Computed values

r2SCAN run on Ti2RuNi2Al5 in P4/mmm, #123 finished: energy of formation = -0.60 eV per atom
r2SCAN run on La2In3Al in Fmmm, Zr substituting for La (14-fold site), 1 in 12 finished: substitution energy = 1.55 eV
LDA run on Mn2Pt3Ni5 in P4/mmm finished: density of states within about 0.4 eV of the Fermi level = 1.499 states/eV per atom, spin polarisation near the Fermi level = -3.87 %, largest spin moment on one atom = 2.873 μB
r2SCAN run on Ta2VO6 in C2/m, #12, neutral Ta vacancy (Vac(Ta)), periodic cell with 36 atoms finished: net spin moment of the cell = 7 μB, largest spin moment on one atom = 1.601 μB
PBEsol run on MoRu2Co in P-6m2, #187, (11-20) facet, 6.7 Å thick film finished: density of states within about 0.2 eV of the Fermi level = 1.145 states/eV per atom, spin polarisation near the Fermi level = -22.36 %, largest spin moment on one atom = 1.716 μB
r2SCAN+D3(BJ) run on PdP2S6 in C2, #5, sheet, 2 layers thick finished: electron affinity = 5.58 eV
r2SCAN+D3(BJ) run on TiPt4S4Se6 in P3m1, neutral Ti interstitial, 45-atom cell, from the pure elements finished: defect formation energy = -1.74 eV
r2SCAN run on InGaAs2 in Pmm2, Cd substituting for In (site 1 of 2), 1 in 6 finished: lattice constant a = 4.128 Å, lattice constant b = 12.55 Å, lattice constant c = 5.893 Å, mean distance from the doped site to its 4 nearest neighbours = 2.609 Å, change in volume per atom = -0.302 %
r2SCAN run on Mg2LaAu4Zn in R-3m, #166, (10-10) facet, 6.5 Å thick film finished: surface energy = 1.02 J/m²
r2SCAN run on ordered InP0.2As0.8 in I4/mmm, #139, (1 1 0) facet, 11.2 Å thick film (remark: doubtful) finished: density of states within about 0.2 eV of the Fermi level = 0.580 states/eV per atom
r2SCAN run on NaCl-type scandium monosulphide, B-for-S substitution (B(S)), with 12.5% boron finished: density of states within about 0.4 eV of the Fermi level = 0.373 states/eV per atom
r2SCAN+rVV10 run on Ru2AlSi in P4/mmm, #123 finished: density of states within about 0.4 eV of the Fermi level = 0.408 states/eV per atom
PBEsol run on Co2CuSn4 in R-3m, #166, (10-11) facet, 7.0 Å thick film finished: surface energy = 1.07 J/m²
vdW-DF2 run on K2NaCuF6 in Fm-3m, #225 (remark: not the ground state) finished: shear modulus (Hill average) = 26.99 GPa, Young's modulus (Hill average) = 68.16 GPa, elastic constant C11 = 96.29 GPa, elastic constant C12 = 23.70 GPa, elastic constant C44 = 22.10 GPa, largest spin moment on one atom = 1.062 μB
r2SCAN run on Ga2SiO in Fdd2 (remark: doubtful: a label or description may not fit the structure that was computed) finished: lattice constant a = 7.113 Å, lattice constant b = 7.119 Å
PBEsol run on TaNbP2 in Pc, (010) surface, 14.1 Å film finished: work function = 4.08 eV
r2SCAN+SOC run on MgIrZn2 in I4/mmm, #139, (1 0 0) facet, 3.8 Å thick film (remark: doubtful) finished: density of states within about 0.2 eV of the Fermi level = 0.546 states/eV per atom
r2SCAN run on MgCuO2 in P4/mmm, #123 finished: density of states within about 0.4 eV of the Fermi level = 0.343 states/eV per atom, energy of mixing from MgO and CuO in the Fm-3m structure = -27.41 meV/atom
r2SCAN+SOC run on Rh3BSn in I4/mcm (remark: doubtful: it includes the strain energy of another functional's geometry) finished: energy of formation = -0.44 eV per atom
PBEsol run on PdAl in P213 finished: volume = 14.3 Å³ per atom
PBEsol run on EuRhSi3 in I4mm, #107 finished: net moment = 1.33 μB per atom
LDA run on titanium monosilicide in Cmcm, #63, (0 1 0) facet, 14.0 Å thick film finished: work function = 3.76 eV
r2SCAN run on Ti2Pt9In in P4/mmm, #123, Mo-for-Ti substitution (Mo(Ti)), 1 out of 4 finished: substitution energy = 3.06 eV
r2SCAN+D3(BJ) run on ordered In0.5Ga0.5AlO3 in C2/c, #15, (0 0 1) facet, 10.4 Å thick film finished: surface energy = 1.31 J/m²